At the r²SCAN level, a Ga atom (neighbours O at 1.86, 1.93, 1.94, 2.04 and 2.26 Å; H at 1.85 Å; nearest metal Zn at 2.84 Å; 1.85 Å from the defect) at an O vacancy holding one H (charge 0; as H on metal; the missing O was bonded to 2 Ga; nearest metals Ga at 1.7 Å, Ga at 2.1 Å, Ga at 2.7 Å, Zn at 2.8 Å and Zn at 3.1 Å) in In-Ga-Zn oxide (amorphous, 1:4:1 metal atomic ratio) (remark: not checked against measurements; a learned potential made the glass; it may ionize in a larger cell; this method's Ga and In couplings were 30 to 70% too small in two measured radicals; the isotropic part lacks core polarization; this form is never the stable one in HSE06) shows an isotropic ⁶⁹Ga hyperfine coupling of 305 MHz, a principal ⁶⁹Ga hyperfine value (smallest in size) of 287 MHz, a principal ⁶⁹Ga hyperfine value (middle in size) of 290 MHz and a principal ⁶⁹Ga hyperfine value (largest in size) of 337 MHz.
According to HSE06 on r2SCAN geometries, a Ga atom (neighbours O at 1.83, 1.86, 1.87 and 1.88 Å; nearest metal Zn at 3.02 Å; 4.62 Å from the defect) at an O vacancy (charge +1; the missing O was bonded to 2 Ga and 1 Zn; nearest metals Ga at 1.9 Å, Zn at 2.5 Å, Zn at 2.9 Å, Ga at 3.2 Å and Ga at 3.5 Å) in a-Ga-Zn-O (cation ratio Ga:Zn = 2:1) (remark: not checked against measurements; a learned potential made the glass; this method's Ga and In couplings were 30 to 70% too small in two measured radicals; the isotropic part lacks core polarization; this form is never the stable one in HSE06) has an isotropic ⁶⁹Ga hyperfine coupling of 236 MHz, a principal ⁶⁹Ga hyperfine value (smallest in size) of 228 MHz, a principal ⁶⁹Ga hyperfine value (middle in size) of 229 MHz and a principal ⁶⁹Ga hyperfine value (largest in size) of 251 MHz.
At the r²SCAN level, a Ga atom (neighbours O at 1.87, 1.88, 1.90 and 2.02 Å; nearest metal Zn at 2.83 Å; 1.85 Å from the defect) at an O vacancy with one H 3.7 Å away (charge 0; as H on metal; the missing O was bonded to 1 In and 2 Ga; the metals nearest to the vacant site are In at 1.7 Å, Ga at 1.8 Å, In at 2.7 Å, Ga at 2.8 Å and Ga at 3.2 Å) in In-Ga-Zn oxide (amorphous, 1:2:1 metal atomic ratio) (remark: not checked against measurements; a learned potential made the glass; it may ionize in a larger cell; this method's Ga and In couplings were 30 to 70% too small in two measured radicals; the isotropic part lacks core polarization; this form is never the stable one in HSE06) shows an isotropic ⁶⁹Ga hyperfine coupling of 868 MHz, a principal ⁶⁹Ga hyperfine value (smallest in size) of 838 MHz, a principal ⁶⁹Ga hyperfine value (middle in size) of 841 MHz and a principal ⁶⁹Ga hyperfine value (largest in size) of 924 MHz.
At the r²SCAN level, a Ga atom (neighbours O at 1.88, 1.90 and 1.90 Å; H at 2.13 Å; nearest metal Zn at 2.72 Å; 1.7 Å from the defect) with the most spin in its sphere at an O vacancy with one H 2.3 Å away (charge 0; as H on metal; the missing O was bonded to 1 Ga and 2 Zn; the metals nearest to the vacant site are Ga at 1.7 Å, Zn at 1.8 Å, Zn at 2.2 Å, Zn at 2.6 Å and Ga at 3.2 Å) in amorphous In-Ga-Zn oxide (In:Ga:Zn = 1:3:6) (remark: not checked against measurements; a learned potential made the glass; this method's Ga and In couplings were 30 to 70% too small in two measured radicals; the isotropic part lacks core polarization; this form is never the stable one in HSE06) shows an isotropic ⁶⁹Ga hyperfine coupling of 2286 MHz, a principal ⁶⁹Ga hyperfine value (smallest in size) of 2221 MHz, a principal ⁶⁹Ga hyperfine value (middle in size) of 2223 MHz and a principal ⁶⁹Ga hyperfine value (largest in size) of 2415 MHz.
At the HSE06 on r2SCAN geometries level, a Ga atom (neighbours O at 1.84, 1.85, 1.87 and 1.87 Å; nearest metal Ga at 3.04 Å; 4.63 Å from the defect) at an O vacancy (charge +1; the missing O was bonded to 1 In and 2 Ga; nearest metals In at 2.1 Å, Ga at 2.2 Å, Ga at 2.4 Å, Ga at 2.8 Å and Ga at 2.8 Å) in a-In-Ga-O (cation ratio In:Ga = 1:5) (remark: not checked against measurements; a learned potential made the glass; this method's Ga and In couplings were 30 to 70% too small in two measured radicals; the isotropic part lacks core polarization; this form is never the stable one in HSE06) shows an isotropic ⁶⁹Ga hyperfine coupling of 93.0 MHz, a principal ⁶⁹Ga hyperfine value (smallest in size) of 89.0 MHz, a principal ⁶⁹Ga hyperfine value (middle in size) of 89.0 MHz and a principal ⁶⁹Ga hyperfine value (largest in size) of 100 MHz.
According to HSE06 on r2SCAN geometries, a Ga atom (neighbours O at 1.83, 1.83 and 1.91 Å; nearest metal Ga at 2.68 Å; 4.28 Å from the defect) with the most spin in its sphere at an O vacancy holding one H (charge 0; as H on metal; the missing O was bonded to 4 Ga; nearest metals Ga at 1.7 Å, Ga at 2.0 Å, Ga at 2.1 Å, Ga at 2.1 Å and Ga at 3.3 Å) in a-In-Ga-O (cation ratio In:Ga = 1:2) (remark: not checked against measurements; a learned potential made the glass; this method's Ga and In couplings were 30 to 70% too small in two measured radicals; the isotropic part lacks core polarization; this form is never the stable one in HSE06) has an isotropic ⁶⁹Ga hyperfine coupling of 1588 MHz, a principal ⁶⁹Ga hyperfine value (smallest in size) of 1515 MHz, a principal ⁶⁹Ga hyperfine value (middle in size) of 1521 MHz and a principal ⁶⁹Ga hyperfine value (largest in size) of 1729 MHz.
According to LAK on r2SCAN geometries, a Ga atom (neighbours O at 1.82, 1.83, 1.86 and 1.87 Å; nearest metal Ga at 3.16 Å; 3.92 Å from the defect) at an O vacancy holding one H (charge 0; as H on metal; the missing O was bonded to 3 In and 1 Ga; nearest metals Ga at 1.7 Å, In at 2.2 Å, In at 2.7 Å, In at 2.8 Å and Ga at 3.5 Å) in a-In-Ga-O (cation ratio In:Ga = 1:1) (remark: not checked against measurements; a learned potential made the glass; the isotropic part lacks core polarization; this form is never the stable one in HSE06) has an isotropic ⁶⁹Ga hyperfine coupling of 100 MHz, a principal ⁶⁹Ga hyperfine value (smallest in size) of 95.0 MHz, a principal ⁶⁹Ga hyperfine value (middle in size) of 96.0 MHz and a principal ⁶⁹Ga hyperfine value (largest in size) of 110 MHz.
According to HSE06 on r2SCAN geometries, a Ga atom (neighbours O at 1.82, 1.84, 1.87 and 1.90 Å; nearest metal Zn at 2.77 Å; 4.67 Å from the defect) at an O vacancy holding one H (charge 0; as H on metal; the missing O was bonded to 1 Ga and 2 Zn; nearest metals Zn at 1.6 Å, Ga at 1.9 Å, Zn at 1.9 Å, Zn at 3.1 Å and Zn at 3.5 Å) in a-Ga-Zn-O (cation ratio Ga:Zn = 1:5) (remark: not checked against measurements; a learned potential made the glass; it may ionize in a larger cell; this method's Ga and In couplings were 30 to 70% too small in two measured radicals; the isotropic part lacks core polarization; this form is never the stable one in HSE06) has an isotropic ⁶⁹Ga hyperfine coupling of 71.9 MHz, a principal ⁶⁹Ga hyperfine value (smallest in size) of 69.2 MHz, a principal ⁶⁹Ga hyperfine value (middle in size) of 69.3 MHz and a principal ⁶⁹Ga hyperfine value (largest in size) of 77.2 MHz.
According to HSE06 on r2SCAN geometries, a Ga atom (neighbours O at 1.82, 1.84 and 1.88 Å; nearest metal Zn at 2.64 Å; 2.6 Å from the defect) with the most spin in its sphere at an O vacancy holding one H (charge 0; as H on metal; the missing O was bonded to 2 Ga and 2 Zn; nearest metals Ga at 1.8 Å, Zn at 1.8 Å, Zn at 2.5 Å, Ga at 2.6 Å and Zn at 3.3 Å) in In-Ga-Zn oxide (amorphous, 1:1:4 metal atomic ratio) (remark: not checked against measurements; a learned potential made the glass; it may ionize in a larger cell; this method's Ga and In couplings were 30 to 70% too small in two measured radicals; the isotropic part lacks core polarization; this form is never the stable one in HSE06) has an isotropic ⁶⁹Ga hyperfine coupling of 1528 MHz, a principal ⁶⁹Ga hyperfine value (smallest in size) of 1458 MHz, a principal ⁶⁹Ga hyperfine value (middle in size) of 1462 MHz and a principal ⁶⁹Ga hyperfine value (largest in size) of 1665 MHz.
According to LAK on r2SCAN geometries, a Ga atom (neighbours O at 1.82 and 1.83 Å; H at 1.72 Å; nearest metal In at 3.02 Å; 1.72 Å from the defect) with the most spin in its sphere at an O vacancy holding one H (charge 0; as H on metal; the missing O was bonded to 3 In; nearest metals Ga at 2.0 Å, In at 2.3 Å, In at 2.3 Å, In at 2.6 Å and In at 3.7 Å) in In-Ga-Zn oxide (amorphous, 4:1:1 metal atomic ratio) (remark: not checked against measurements; a learned potential made the glass; the structure isn't a minimum in HSE06; it may ionize in a larger cell; the isotropic part lacks core polarization; this form is never the stable one in HSE06) has an isotropic ⁶⁹Ga hyperfine coupling of 2194 MHz, a principal ⁶⁹Ga hyperfine value (smallest in size) of 2115 MHz, a principal ⁶⁹Ga hyperfine value (middle in size) of 2118 MHz and a principal ⁶⁹Ga hyperfine value (largest in size) of 2349 MHz.